{"formula": "(100) chalcostibite copper antimony disulfide surface", "case": "film 9.0 angstroms in thickness", "xc": "r²SCAN", "CBM depth below vacuum [eV]": 4.7, "experimental value": "CuSbS2 (Pnma): electron affinity = 3.43 eV (XPS)"}
{"formula": "(100) ScGaO3 surface", "sg": "#12", "case": "film 18.8 angstroms in thickness", "xc": "DFT-LDA", "CBM depth below vacuum [eV]": 3.4}
{"formula": "hafnium titanate (HfTiO4)", "sg": "#11", "case": "(010) face, film 7.7 angstroms in thickness", "xc": "r²SCAN", "CBM depth below vacuum [eV]": 3.4}
{"formula": "silicon dicarbide (SiC2)", "sg": "#164", "case": "(11-20) face, film 4.4 angstroms in thickness", "xc": "GGA-PBEsol", "CBM depth below vacuum [eV]": 4.6}
{"formula": "(110) chalcopyrite silver indium telluride surface", "case": "film 4.5 angstroms in thickness", "xc": "HSE06@PBE", "CBM depth below vacuum [eV]": 3.5}
{"formula": "(110) NbNO surface", "sg": "#109", "case": "film 8.4 angstroms in thickness", "xc": "LAK", "CBM depth below vacuum [eV]": 4.4}
{"formula": "(11-20) Zn2SeTe surface", "sg": "#156", "case": "film 6.1 angstroms in thickness", "xc": "DFT-LDA", "CBM depth below vacuum [eV]": 3.8}
{"formula": "InAlTe3", "sg": "#8", "case": "sheet, 1 layer thick", "xc": "PBE+D3(BJ)", "CBM depth below vacuum [eV]": 4.8}